Computed values

We ran HISS on Mg on Cu's site in Cu2O (Pn-3m) (net spin 1 μB at charge 0 and 0 μB at charge -1, in a metastable form at charge 0) and found that its ΔQ in the one-dimensional configuration coordinate diagram (0/-1) is 3.18 amu^½ Å and its largest atomic displacement between the 0 and -1 charge states is 0.25 Å. We ran HISS on a Ta_{In} center in cubic indium(III) phosphide (F-43m) (M_tot = 1 μ_B at q = +1, M_tot = 2 μ_B at q = 0) and found that its ΔQ in the one-dimensional configuration coordinate diagram (+1/0) is 1.42 amu^½ Å and its largest atomic displacement between the +1 and 0 charge states is 0.04 Å. We ran DD-r²SCAN on a Ca_{Ga}-Vac_{Ga} pair in monoclinic gallia (at Ga sites with 4 O neighbors (average 1.84 Å) and 6 O neighbors (average 2.00 Å), spin moment 2 μB in the 0 charge state and 1 μB in the -1 charge state) (remark: the same atoms are lower as another defect) and found that its ΔQ in the one-dimensional configuration coordinate diagram (0/-1) is 2.77 amu^½ Å and its largest atomic displacement between the 0 and -1 charge states is 0.19 Å. When a Co_{Ti} center in antiferrodistortive strontium titanium oxide (M_tot = 4 μ_B at q = -1, M_tot = 3 μ_B at q = -2) is calculated with DFT-r2SCAN (remark: the spin is unsure; a lower electronic state was found; depends on the cell's size; may include a distortion of the host itself), the ΔQ in the one-dimensional configuration coordinate diagram (-1/-2) is 1.86 amu^½ Å and the largest atomic displacement between the -1 and -2 charge states is 0.14 Å. We ran DFT-HSE06 on In_Hf point defect close to the interface of amorphous HfO2 on amorphous InGaZn4O7 (d = 0.6 Å from interface 2 into a-HfO2, local coordination 7 × O) (remark: one site in one model; a metastable level; involves a charge at which the stack's own anions bond to each other; not converged with the cell's size; this method missed its lab check; includes rebonding) and found that its ΔQ = (Σ mi ΔR_i²)^½ between charge states +1 and 0 is 8.7 amu^½ Å. When Hf on In's site next to interstitial O in InGaZnO4 (P2/m) (with its cations ordered, on the In site with 6 O neighbours at a mean 2.19 Å, net spin 0 μB at charge +1 and 1 μB at charge 0, in a metastable form at charge +1) is calculated with DFT-HSE06 (remark: one charge is never the lowest (negative U)), the ΔQ in the one-dimensional configuration coordinate diagram (+1/0) is 4.23 amu^½ Å and the largest atomic displacement between the +1 and 0 charge states is 0.32 Å. We ran DFT-HSE06 on near-interfacial arsenic vacancy in the HfO2/GaAs(110) system (at 3.1 Å into GaAs off interface 1, the GaAs (110) upper face bordering HfO2, with bonds to 4 Ga) (remark: one site in one model; the defect moves or rebonds away from this site; this method missed its lab check; includes rebonding) and found that its ΔQ = (Σ mi ΔR_i²)^½ between charge states +1 and -1 is 13.7 amu^½ Å. We ran DD-r²SCAN on a Vac_{W} center in 2H-tungsten disulphide (P63/mmc) (M_tot = 1 μ_B at q = -1, M_tot = 2 μ_B at q = -2) (remark: the spin is unsure; an unsure charge correction) and found that its ΔQ in the one-dimensional configuration coordinate diagram (-1/-2) is 1.15 amu^½ Å and its largest atomic displacement between the -1 and -2 charge states is 0.04 Å. When C on O's site next to interstitial H in HfZrO4 (Pc) (on the O site with 2 Hf + 1 Zr neighbours at a mean 2.11 Å, net spin 1 μB at charge +2 and 0 μB at charge +1, in a metastable form at charge +1) is calculated with DFT-r2SCAN (remark: it has rearranged away from the named sites; one charge is never the lowest (negative U)), the ΔQ in the one-dimensional configuration coordinate diagram (+2/+1) is 2.06 amu^½ Å and the largest atomic displacement between the +2 and +1 charge states is 0.22 Å. We ran DFT-HSE06 on a Ge_{Si}-Sn_{Si} pair in alpha-quartz silicon dioxide (M_tot = 1 μ_B at q = -1, M_tot = 0 μ_B at q = -2) (remark: the same atoms are lower as another defect) and found that its ΔQ in the one-dimensional configuration coordinate diagram (-1/-2) is 3.55 amu^½ Å and its largest atomic displacement between the -1 and -2 charge states is 0.33 Å. When Fe on Ga's site next to a vacancy of Ga in wurtzite GaN (P63mc) (net spin 5 μB at charge -1 and 6 μB at charge -2) is calculated with DD-r²SCAN (remark: may be a broken-symmetry spin state; the spin is unsure), the ΔQ in the one-dimensional configuration coordinate diagram (-1/-2) is 1.30 amu^½ Å and the largest atomic displacement between the -1 and -2 charge states is 0.09 Å. When an O_{C}-Vac_{C} pair in carbon (Fd-3m) (M_tot = 0 μ_B at q = +2, M_tot = 1 μ_B at q = +1) is calculated with DD-r²SCAN (remark: may be a broken-symmetry spin state), the ΔQ in the one-dimensional configuration coordinate diagram (+2/+1) is 0.37 amu^½ Å and the largest atomic displacement between the +2 and +1 charge states is 0.04 Å. When a Ni_{Ti} center in anatase (titania) (M_tot = 1 μ_B at q = -1, M_tot = 2 μ_B at q = -2) is calculated with DFT-HSE06, the ΔQ in the one-dimensional configuration coordinate diagram (-1/-2) is 1.95 amu^½ Å and the largest atomic displacement between the -1 and -2 charge states is 0.24 Å. We ran HISS on a P_{Si} center in disilicon dinitride oxide (Cmc21) (M_tot = 0 μ_B at q = -1, M_tot = 1 μ_B at q = -2) (remark: it has rearranged away from the named sites; one charge is never the lowest (negative U)) and found that its ΔQ in the one-dimensional configuration coordinate diagram (-1/-2) is 4.79 amu^½ Å and its largest atomic displacement between the -1 and -2 charge states is 0.63 Å. We ran DFT-HSE06 on a S_{Si}-F_{i} pair in diamond cubic silicon (M_tot = 0 μ_B at q = +1, M_tot = 1 μ_B at q = 0) (remark: it has rearranged away from the named sites; depends on the cell's size) and found that its ΔQ in the one-dimensional configuration coordinate diagram (+1/0) is 0.34 amu^½ Å and its largest atomic displacement between the +1 and 0 charge states is 0.02 Å. We ran DFT-HSE06 on SiO2/Si(110) interface with a nearby oxygen vacancy (d = 2.4 Å from interface 1 into a-SiO2, local coordination 2 × Si) (remark: one site in one model; one charge is only metastable; this method missed its lab check; includes rebonding) and found that its ΔQ = (Σ mi ΔR_i²)^½ between charge states +1 and 0 is 10.6 amu^½ Å. We ran DFT-HSE06 on V_O near the interface of SiO2 on Si0.75Ge0.25(110), Si0.75Ge0.25 lattice-matched in plane to Si (d = 4.3 Å from interface 1 into a-SiO2, local coordination 2 × Si) (remark: one site in one model; one charge is only metastable; this method missed its lab check) and found that its ΔQ = (Σ mi ΔR_i²)^½ between charge states +2 and +1 is 3.5 amu^½ Å. We ran DFT-HSE06 on interstitial O near the orthorhombic Hf0.5Zr0.5O2(100)/amorphous Al2O3 interface (4.7 Å into the orthorhombic Hf0.5Zr0.5O2 from interface 2, bonded to 1 Hf + 2 Zr at charge 0, bonded to 2 Hf + 2 Zr at charge -2) (remark: one site in one model; the defect moves or rebonds away from this site; its depth differs with its charge; this method missed its lab check; includes rebonding) and found that its ΔQ = (Σ mi ΔR_i²)^½ between charge states 0 and -2 is 14.4 amu^½ Å. We ran HISS on a Pd_{Mg} center in magnesia (Fm-3m) (M_tot = 0 μ_B at q = +2, M_tot = 1 μ_B at q = +1) and found that its ΔQ in the one-dimensional configuration coordinate diagram (+2/+1) is 1.49 amu^½ Å and its largest atomic displacement between the +2 and +1 charge states is 0.21 Å. We ran HISS on a Sc_{La} center in hexagonal lanthanum(III) oxide (P-3m1) (M_tot = 1 μ_B at q = +1, M_tot = 0 μ_B at q = 0) and found that its ΔQ in the one-dimensional configuration coordinate diagram (+1/0) is 3.49 amu^½ Å and its largest atomic displacement between the +1 and 0 charge states is 0.15 Å. When an As vacancy near the interface of pseudomorphic In0.5Ga0.5As on InP(001) (0.8 Å into the In0.5Ga0.5As from interface 1, at a site bonded to 1 Ga + 3 In) is calculated with DFT-HSE06 (remark: one site in one model; one charge is only metastable; this method missed its lab check; includes rebonding), the ΔQ = (Σ mi ΔR_i²)^½ between charge states +1 and -1 is 13.5 amu^½ Å. When a Hf_{Si}-Mg_{Si} pair in beta-silicon nitride (total magnetic moment 1 μB for q = +1 and 0 μB for q = 0, metastable configuration at q = 0) is calculated with HISS, the ΔQ in the one-dimensional configuration coordinate diagram (+1/0) is 1.27 amu^½ Å and the largest atomic displacement between the +1 and 0 charge states is 0.14 Å. When a Ni_{i} center in α-aluminium oxide (M_tot = 1 μ_B at q = +3, M_tot = 2 μ_B at q = +2) is calculated with HISS, the ΔQ in the one-dimensional configuration coordinate diagram (+3/+2) is 1.45 amu^½ Å and the largest atomic displacement between the +3 and +2 charge states is 0.13 Å. We ran DFT-HSE06 on a S_{N} center in w-aluminum nitride (M_tot = 0 μ_B at q = +1, M_tot = 1 μ_B at q = 0) and found that its ΔQ in the one-dimensional configuration coordinate diagram (+1/0) is 1.87 amu^½ Å and its largest atomic displacement between the +1 and 0 charge states is 0.21 Å.